Simulation summary

| Compound | Symmetry | Case | Functional | Remark | Result |
|---|---|---|---|---|---|
| 1T-VSe2 | - | point defect Pb_V, 25% Pb | r2SCAN+D3(BJ) | - | density of states within about 0.4 eV of the Fermi level 0.554 states/eV per atom; spin polarisation near the Fermi level 39.60 %; net spin moment of the cell 3.796 μB; largest spin moment on one atom 1.593 μB |
| Fe6Pd3PtNi4 | No. 1 | - | EAM (force field) | - | bulk modulus 151 GPa |
| Sc4FeBi(001) surface | No. 15 | 10.3 Å film | r2SCAN+SOC | - | work function 3.25 eV |
| Ca2Rh2Fe2As3P | No. 5 | - | DFT-LDA | doubtful: it includes the strain energy of another functional's geometry | formation energy -0.75 eV/atom |
| wurtzite GaP | No. 186 | point defect Ca_Ga, 1 in 18 | hybrid DFT (HSE06) | - | largest spin moment on one atom 0.058 μB |
| CaYAgTe3 | No. 63 | - | MACE-MPA-0 (machine-learned potential) | - | shear modulus (Hill average) 15.45 GPa; Young's modulus (Hill average) 40.53 GPa; highest zone-centre vibration of the computed cell 157.4 cm⁻¹; Poisson's ratio (Hill average) 0.311; longitudinal speed of sound in a polycrystal 3.131 km/s; transverse speed of sound in a polycrystal 1.639 km/s |
| ordered InAs0.5Sb0.5 | No. 129 | - | DFT (r2SCAN) | - | lattice constant a 5.788 Å; lattice constant c 6.391 Å |
| Ir5Pt | No. 65 | - | DFT (PBEsol) | - | density of states within about 0.2 eV of the Fermi level 0.996 states/eV per atom; shear modulus (Hill average) 208.3 GPa; Young's modulus (Hill average) 525.7 GPa; Poisson's ratio (Hill average) 0.262; longitudinal speed of sound in a polycrystal 5.355 km/s; transverse speed of sound in a polycrystal 3.042 km/s |
| Zr5CuSb3 | No. 193 | neutral point defect V_Cu, 36-atom cell | DFT (r2SCAN) | - | mean outward shift of the defect site's first shell of neighbours -0.009 Å; largest shift of a host atom 0.136 Å |
| Bi4Si3O12 | I-43d | Zr substituting for Bi, 1 in 8 | optPBE-vdW | - | net spin moment of the cell 0.997 μB; largest spin moment on one atom 0.505 μB |
| Sr8Ca | I4/mmm | (001) surface, 11.8 Å film | PET-OMat-S (machine-learned potential) | - | surface energy 0.31 J/m2 |
| AlBiS2 | R-3m | (11-20) surface, 10.5 Å film | PET-OMAD-S (machine-learned potential) | - | surface energy 0.47 J/m2 |
| Hf4Zr2CN5 | No. 12 | - | DFT (PBEsol) | without LO-TO splitting | highest zone-center phonon 625 cm-1 |
| Fr2NaInF6 | No. 225 | - | PET-MAD-S 1.6 (machine-learned potential) | - | lowest optical phonon at the zone centre (negative if imaginary) -29.74 cm⁻¹ |
| AuAlS2 | P2/c | neutral Al vacancy, 32-atom cell, from the pure elements | DFT (PBEsol) | doubtful | formation energy 5.15 eV |
| Cs2TiBr5I | No. 107 | neutral point defect V_Ti, 36-atom cell, from the pure elements | r2SCAN+rVV10 | - | formation energy 6.94 eV |